Compound, Symmetry, Case, Theory, Result
Cs2SnCl4IBr, No. 107, -, GGA-PBEsol, mean atomic volume 34 A^3/atom
TiMoCu, No. 129, "(100) plane strained biaxially by +1.5%, remaining dimensions unchanged", TASK, density of states within about 0.2 eV of the Fermi energy 0.464 states/eV per atom